{"formula": "monoclinic IGZO (InGaZnO4)", "sg": "P2/m", "case": "Zn-on-Ga antisite defect, Ga and Zn ordered in rows, charge -1, atom: Ga with 5 O at 1.86 to 2.02 Å, 3.1 Å from the defect", "xc": "r2SCAN ΔSCF", "remark": "such values missed their lab check, which had only other elements", "binding-energy shift of the Ga 2p photoemission peak from its position in the defect-free material [eV]": -0.59, "initial-state Ga 2p binding-energy shift with respect to the pristine crystal [eV]": -0.59, "core-hole screening component of the gallium 2p XPS chemical shift vs. the defect-free crystal [eV]": 0.00}
{"formula": "amorphous multicomponent oxide with In, Ga and Zn cations in a mole ratio of 3:1:1", "case": "Ga atom (neighbours O at 1.87, 1.90, 1.91 and 2.18 Å; H at 1.63 Å; nearest metal Zn at 2.98 Å; 1.63 Å from the defect) at an O vacancy holding one H (charge -1; as H on metal; the missing O was bonded to 3 In and 1 Ga; nearest metals Ga at 1.7 Å, In at 2.4 Å, In at 2.6 Å, In at 2.9 Å and In at 3.4 Å)", "xc": "r2SCAN ΔSCF", "remark": "not checked against measurements; a learned potential made the glass; it may ionize in a larger cell; metals trap two of the electrons, and in HSE06 such forms are almost never as stable as charge +1; includes a lasting rearrangement of the glass; without the cell's charged background, about 0.2 eV higher per unit of positive charge", "Ga 2p chemical shift in binding energy, referenced to the average of all Ga sites in the defect-free film [eV]": -0.13}
{"formula": "amorphous Ga2O3", "case": "Ga atom (with a share of the trapped electrons; neighbours O at 1.86, 1.93 and 2.11 Å; H at 2.04 Å; nearest metal Ga at 2.44 Å; 1.5 Å from the defect) at an O vacancy holding one H (charge -1; as H on metal; the missing O was bonded to 3 Ga; nearest metals Ga at 1.5 Å, Ga at 1.7 Å, Ga at 2.2 Å, Ga at 2.9 Å and Ga at 3.4 Å)", "xc": "r2SCAN ΔSCF", "remark": "not checked against measurements; a learned potential made the glass; metals trap two of the electrons, and in HSE06 such forms are almost never as stable as charge +1; includes a lasting rearrangement of the glass; without the cell's charged background, about 0.2 eV higher per unit of positive charge", "Ga 2p chemical shift in binding energy, referenced to the average of all Ga sites in the defect-free film [eV]": -0.36}
{"formula": "amorphous In-Ga-O with In:Ga = 3:1", "case": "Ga atom (neighbours O at 1.86, 1.91 and 1.97 Å; H at 1.54 Å; nearest metal In at 3.15 Å; 1.54 Å from the defect) at interstitial H (charge -1; as H on metal; nearest metals Ga at 1.5 Å, Ga at 3.0 Å, In at 3.0 Å, Ga at 3.1 Å and Ga at 3.2 Å)", "xc": "r2SCAN ΔSCF", "remark": "not checked against measurements; a learned potential made the glass; usually not the lowest form at this charge; without the cell's charged background, about 0.2 eV higher per unit of positive charge", "Ga 2p chemical shift in binding energy, referenced to the average of all Ga sites in the defect-free film [eV]": -0.19}
{"formula": "amorphous HfO2/amorphous InGa3Zn2O8 heterostructure", "case": "Ga atom (bonded to 4 O at 1.82 to 1.86 Å; 6.5 Å into the amorphous InGa3Zn2O8 from the interface) in a stack", "xc": "r2SCAN ΔSCF on HSE06 geometries", "remark": "atoms' shifts narrowly missed their lab check; one small model of the interface", "ΔBE(Ga 2p) vs. the amorphous InGa3Zn2O8 interior mean [eV]": 0.01}
{"formula": "CuAu-I ordered InGaAs2", "sg": "P-4m2", "case": "As on Ga's site, In and Ga in alternate (001) planes (the real alloy is mostly random), charge +2, atom: Ga with 4 As at 2.46 to 2.56 Å, 4.2 Å from the defect", "xc": "r2SCAN ΔSCF", "remark": "such values missed their lab check, which had only other elements; one k-point can split like atoms by about 0.3 eV", "binding-energy shift of the Ga 2p photoemission peak from its position in the defect-free material [eV]": 0.47, "initial-state Ga 2p binding-energy shift with respect to the pristine crystal [eV]": 0.49, "core-hole screening component of the gallium 2p XPS chemical shift vs. the defect-free crystal [eV]": -0.02}
{"formula": "wurtzite GaN", "sg": "P63mc", "case": "interstitial N next to interstitial N, charge +2, atom: Ga with 5 N at 1.85 to 2.39 Å and 2 Ga at 2.68 Å, 1.9 Å from the defect", "xc": "HSE06 ΔSCF on r2SCAN geometries", "remark": "such values missed their lab check, which had only other elements", "binding-energy shift of the Ga 2p photoemission peak from its position in the defect-free material [eV]": 1.43}
{"formula": "amorphous multicomponent oxide with In, Ga and Zn cations in a mole ratio of 1:3:2", "case": "Ga atom (neighbours O at 1.81, 1.84, 1.84 and 1.88 Å; nearest metal Zn at 3.08 Å), pristine, quenched model 7", "xc": "LAK ΔSCF on r2SCAN geometries", "remark": "not checked against measurements; a learned potential made the glass", "Ga 2p chemical shift in binding energy, referenced to the average of all Ga sites in the defect-free film [eV]": 0.05}
{"formula": "amorphous multicomponent oxide with In, Ga and Zn cations in a mole ratio of 2:2:1", "case": "Ga atom (neighbours O at 1.84, 1.88, 1.93, 2.01 and 2.11 Å; nearest metal Zn at 3.02 Å), pristine, quenched model 5", "xc": "r2SCAN ΔSCF", "remark": "not checked against measurements; a learned potential made the glass", "Ga 2p chemical shift in binding energy, referenced to the average of all Ga sites in the defect-free film [eV]": -0.38}
{"formula": "amorphous In-Ga-O with In:Ga = 1:1", "case": "Ga atom (neighbours O at 1.87, 1.87 and 1.89 Å; H at 1.56 Å; nearest metal Ga at 3.18 Å; 1.56 Å from the defect) at interstitial H (charge -1; as H on metal; nearest metals Ga at 1.6 Å, Ga at 2.5 Å, Ga at 2.5 Å, In at 2.9 Å and Ga at 3.2 Å)", "xc": "HSE06 ΔSCF on r2SCAN geometries", "remark": "not checked against measurements; a learned potential made the glass; usually not the lowest form at this charge; without the cell's charged background, about 0.2 eV higher per unit of positive charge", "Ga 2p chemical shift in binding energy, referenced to the average of all Ga sites in the defect-free film [eV]": -0.26}
{"formula": "amorphous In-Ga oxide (In:Ga = 1:5)", "case": "Ga atom (with a share of the trapped electrons; neighbours O at 1.85, 1.90, 2.04 and 2.31 Å; nearest metal Ga at 2.46 Å; 1.59 Å from the defect) at an O vacancy (charge 0; the missing O was bonded to 3 Ga; nearest metals Ga at 1.5 Å, Ga at 1.6 Å, Ga at 2.2 Å, Ga at 3.5 Å and Ga at 3.9 Å)", "xc": "LAK ΔSCF on r2SCAN geometries", "remark": "not checked against measurements; a learned potential made the glass", "Ga 2p chemical shift in binding energy, referenced to the average of all Ga sites in the defect-free film [eV]": -0.63}